Computed values

compound & symmetry & functional & E_f [eV per atom] \\
\hline
orthorhombic SrAgZn₂In & Imm2 & r2SCAN & -0.28 \\
trigonal N₂H₄·H₂O & P3₁21 & r2SCAN+rVV10 & -0.44 \\
orthorhombic ordered Ba₀.₂₅Sr₀.₅Ca₀.₂₅Cl₂ & Pmmm & r2SCAN+rVV10 & -2.90 \\
Ba3InAlSn2 & Imm2 & r2SCAN & -0.69 \\